Calculated properties

Task: estimate the DFT-r2SCAN result for magnesium indium chromium selenide (MgInCr4Se8) (#216).
Answer: distance between the nearest chromium and selenium atoms 2.55 Å, distance between the nearest magnesium and selenium atoms 2.56 Å and distance between the nearest indium and selenium atoms 2.62 Å

Q: What does DFT-r2SCAN give for titanium tin oxide (TiSn4O10) (#2)?
A: The distance between the nearest titanium and oxygen atoms is 1.96 Å and the distance between the nearest tin and oxygen atoms is 2.03 Å.